Computed values

CrTaSe4, isolated sheet, +1.6% uniaxial strain along the shortest lattice vector, other dimensions fixed by optB88-vdW → work function 5.40 eV